crystal & space group & system & method & remark & γ$_{surf}$ [J/m^2] \\
\hline
Ti$_{2}$VO$_{6}$ & Pnnm, no. 58 & (001)-oriented surface, 12.4 Å thick film & DFT-PBEsol & - & 1.58 \\
TiGaAl & I4$_{1}$/amd, no. 141 & (001)-oriented surface, 12.0 Å thick film & SG4 & - & 1.87 \\
Fe$_{2}$PtPd & P4/mmm, no. 123 & (110)-oriented surface, 7.6 Å thick film & DFT-HSE06 & doubtful: it includes the strain energy of another functional's geometry & 1.77 \\
dihafnium nitride & Pnnm, no. 58 & (010)-oriented surface, 10.9 Å thick film & r²SCAN+D3(BJ)+SOC & doubtful: it includes the strain energy of another functional's geometry & 3.01 \\
V4GaGeC2 & P-6m2 & (11-20) surface, 5.9 Å film & DFT-PBEsol & - & 2.87 \\
BaZn$_{2}$AlSn & I4mm, no. 107 & (100)-oriented surface, 4.6 Å thick film & DFT-PBEsol & - & 0.82 \\
ScBiSe$_{3}$ & P2$_{1}$/m, no. 11 & (010)-oriented surface, 3.9 Å thick film & DFT-r2SCAN & - & 0.35 \\
CdIn$_{4}$As$_{4}$Se & R3m, no. 160 & (11$\bar{2}$0)-oriented surface, 4.3 Å thick film & DFT-r2SCAN & - & 0.44 \\
CaMgIn & Pnma, no. 62 & (001)-oriented surface, 13.1 Å thick film & DFT-PBEsol & - & 0.85 \\
ordered W$_{0.5}$Mo$_{0.5}$Ge & P$\bar{6}$m2, no. 187 & (11$\bar{2}$0)-oriented surface, 9.5 Å thick film & optB88-vdW & doubtful: it includes the strain energy of another functional's geometry & 1.93 \\
Cs2Ni3S4 & Fmmm & (110) surface, 10.1 Å film & DFT-r2SCAN & - & 0.77 \\
Pt$_{2}$Ag$_{3}$ & I4/mmm, no. 139 & (101)-oriented surface, 8.3 Å thick film & SevenNet-l3i5 (machine-learned potential) & - & 1.28 \\
YMoO3 & Pnma & (100) surface, 11.8 Å film & DFT-HSE06 & not the ground state & 1.46 \\
NbNi & P4/mmm & (110) surface, 3.8 Å film & DFT-HSE06 & doubtful: it includes the strain energy of another functional's geometry & 2.21 \\
VW & P4/nmm, no. 129 & (110)-oriented surface, 8.7 Å thick film & rev-vdW-DF2 & doubtful: it includes the strain energy of another functional's geometry & 3.21 \\
CaAu$_{2}$Al & Pnma, no. 62 & (100)-oriented surface, 11.2 Å thick film & r²SCAN+SOC & doubtful: it includes the strain energy of another functional's geometry & 1.23 \\